DFT results

r2SCAN-D4//ωB97X-D3(BJ) run on gas-phase ion-pair formation e⁻ + Ru(dmbd)(CO) → Ru(dmbd)⁻ + CO⁺ + e⁻, dmbd: 2,3-dimethylbutadiene (remark: not checked against measurements) finished: thermochemical threshold at 0 K = 16.00 eV
B2GP-PLYP-D3(BJ)//ωB97X-D3(BJ) run on gas-phase dissociative ionization e⁻ + BMe(OEt) → B(OEt)⁺ + CH3 + 2 e⁻ (remark: not checked against measurements) finished: thermochemical threshold at 0 K = 10.99 eV
ωB97M-V//ωB97X-D3(BJ) run on the gas-phase ion-pair formation e⁻ + Ti(NEtMe) → Ti⁻ + NEtMe⁺ (rearranged) + e⁻ (remark: not checked against measurements; unsure, as CCSD(T) disagrees; a ground state's spin is unsure) finished: thermochemical threshold at 0 K = 7.79 eV
r2SCAN-D4//ωB97X-D3(BJ) run on the gas-phase dissociative electron attachment e⁻ + RhH2F → RhHF + H⁻ (remark: not checked against measurements; a species has a lower, rearranged form) finished: thermochemical threshold at 0 K = 2.18 eV
ωB97M-V//ωB97X-D3(BJ) run on gas-phase ion-pair formation e⁻ + AlMe(OH)2 → Al(OH)2⁺ + CH3⁻ + e⁻ (remark: not checked against measurements; a structure keeps a stray imaginary mode) finished: thermochemical threshold at 0 K = 10.79 eV
B2GP-PLYP-D3(BJ)//ωB97X-D3(BJ) run on gas-phase dissociative ionization e⁻ + V(OMe)4 → V(OMe)3⁺ + OCH3 + 2 e⁻ (remark: not checked against measurements) finished: thermochemical threshold at 0 K = 9.94 eV
ωB97M-V//ωB97X-D3(BJ) run on dissociative electron attachment to gas-phase MoOClBr yielding MoOCl⁻ + Br (remark: not checked against measurements; a ground state's spin is unsure) finished: thermochemical threshold at 0 K = 2.19 eV
CCSD(T)//ωB97X-D3(BJ) run on gas-phase dissociative electron attachment e⁻ + ZnEt(SH) → ZnEt + SH⁻ (remark: not checked against measurements) finished: thermochemical threshold at 0 K = 1.47 eV
B2GP-PLYP-D3(BJ)//ωB97X-D3(BJ) run on gas-phase dissociative ionization e⁻ + IrCp(NMe3) → IrCp⁺ + NMe3 + 2 e⁻ (remark: not checked against measurements) finished: thermochemical threshold at 0 K = 8.27 eV
ωB97M-V//ωB97X-D3(BJ) run on gas-phase dissociative ionization e⁻ + Zr(CF3)(OMe)3 → Zr(OMe)3 + CF3⁺ + 2 e⁻ (remark: not checked against measurements) finished: thermochemical threshold at 0 K = 12.24 eV
PBE0-D3(BJ)//ωB97X-D3(BJ) run on dissociative electron attachment to gas-phase SiH₂FBr yielding SiHFBr⁻ + H (remark: not checked against measurements) finished: thermochemical threshold at 0 K = 1.63 eV
r2SCAN-D4//ωB97X-D3(BJ) run on dissociative electron attachment to gas-phase TeOF₂ yielding TeF₂⁻ + O (remark: not checked against measurements) finished: thermochemical threshold at 0 K = 2.23 eV
ωB97M-V//ωB97X-D3(BJ) run on Cl⁻ production by DEA to gas-phase BCl₂(PH₃) with BCl(PH₃) as the neutral fragment (remark: not checked against measurements; a ground state's spin is unsure; a ligand is only loosely held, with no true bond) finished: thermochemical threshold at 0 K = 0.62 eV
B2GP-PLYP-D3(BJ)//ωB97X-D3(BJ) run on gas-phase dissociative electron attachment e⁻ + Mo(PhEt)(CO) → Mo(CO)⁻ + PhEt, PhEt: ethylbenzene (remark: not checked against measurements; the double hybrid and the other functionals disagree; a ground state's spin is unsure) finished: thermochemical threshold at 0 K = 2.62 eV
ωB97M-V//ωB97X-D3(BJ) run on the gas-phase dissociative electron attachment e⁻ + C2F3I → CFICF⁻ + F, parent molecule: trifluoroiodoethylene (remark: not checked against measurements) finished: thermochemical threshold at 0 K = 2.75 eV
PBE0-D3(BJ)//ωB97X-D3(BJ) run on the gas-phase dissociative ionization e⁻ + InMe2(NMe2) → InMe(NMe2)⁺ + CH3 + 2 e⁻ (remark: not checked against measurements) finished: thermochemical threshold at 0 K = 8.73 eV
B2GP-PLYP-D3(BJ)//ωB97X-D3(BJ) run on the gas-phase ion-pair formation e⁻ + CH3Cl → CH2Cl⁺ + H⁻ + e⁻ (remark: not checked against measurements) finished: thermochemical threshold at 0 K = 12.33 eV
r2SCAN-D4//ωB97X-D3(BJ) run on gas-phase ion-pair dissociation e⁻ + AsH₂(NH₂) → AsH(NH₂)⁺ + H⁻ + e⁻ (remark: not checked against measurements) finished: thermochemical threshold at 0 K = 9.62 eV
ωB97M-V//ωB97X-D3(BJ) run on electron-induced cleavage of a free Lu(OH)₂ molecule into neutral Lu(OH), the OH⁺ fragment ion and 2 outgoing electrons (remark: not checked against measurements) finished: thermochemical threshold at 0 K = 17.34 eV
CCSD(T)//ωB97X-D3(BJ) run on gas-phase dissociative electron attachment e⁻ + GeMeCl → GeCl⁻ + CH3 (remark: not checked against measurements) finished: thermochemical threshold at 0 K = 1.42 eV
r2SCAN-D4//ωB97X-D3(BJ) run on gas-phase dissociative electron attachment e⁻ + GaMe(O2CH) → GaMe + O2CH⁻ (remark: not checked against measurements) finished: thermochemical threshold at 0 K = -0.08 eV
CCSD(T)//ωB97X-D3(BJ) run on the gas-phase dissociative ionization e⁻ + Ir(SiH3) → Ir⁺ + SiH3 + 2 e⁻ (remark: not checked against measurements; a ground state's spin is unsure) finished: thermochemical threshold at 0 K = 11.76 eV
PBE0-D3(BJ)//ωB97X-D3(BJ) run on capture of a free electron by vapor-phase Te(SiH₃)₂ with dissociation to Te(SiH₃)⁻ + SiH₃ (remark: not checked against measurements) finished: thermochemical threshold at 0 K = 0.33 eV
CCSD(T)//ωB97X-D3(BJ) run on the gas-phase ion-pair formation e⁻ + GeO2 → GeO⁺ + O⁻ + e⁻ (remark: not checked against measurements) finished: thermochemical threshold at 0 K = 12.64 eV
B2GP-PLYP-D3(BJ)//ωB97X-D3(BJ) run on gas-phase dissociative electron attachment e⁻ + Hf(CH2SiMe3)Cl3 → HfCl3⁻ + CH2SiMe3 (remark: not checked against measurements) finished: thermochemical threshold at 0 K = 2.29 eV
PBE0-D3(BJ)//ωB97X-D3(BJ) run on the gas-phase dissociative electron attachment e⁻ + ReI3 → ReI2 + I⁻ (remark: not checked against measurements) finished: thermochemical threshold at 0 K = -0.75 eV
PBE0-D3(BJ)//ωB97X-D3(BJ) run on gas-phase ion-pair formation e⁻ + BH(NEt2) → BH⁻ + NEt2⁺ (rearranged) + e⁻ (remark: not checked against measurements) finished: thermochemical threshold at 0 K = 9.62 eV
ωB97M-V//ωB97X-D3(BJ) run on gas-phase ion-pair formation e⁻ + TeCl(OiPr) → Te(OiPr)⁺ + Cl⁻ + e⁻ (remark: not checked against measurements) finished: thermochemical threshold at 0 K = 7.21 eV
CCSD(T)//ωB97X-D3(BJ) run on Br⁻ production by DEA to gas-phase AlH₂Br with AlH₂ as the neutral fragment (remark: not checked against measurements) finished: thermochemical threshold at 0 K = 1.16 eV
CCSD(T)//ωB97X-D3(BJ) run on the gas-phase dissociative ionization e⁻ + ZrH3(SH) → ZrH3⁺ + SH + 2 e⁻ (remark: not checked against measurements) finished: thermochemical threshold at 0 K = 11.48 eV
CCSD(T)//ωB97X-D3(BJ) run on the gas-phase dissociative electron attachment e⁻ + CH2Cl → CHCl⁻ + H (remark: not checked against measurements) finished: thermochemical threshold at 0 K = 3.10 eV
PBE0-D3(BJ)//ωB97X-D3(BJ) run on dissociative electron attachment to gas-phase SiH₂=NH giving H⁻ + SiHNH, parent molecule: silanimine (remark: not checked against measurements) finished: thermochemical threshold at 0 K = 2.65 eV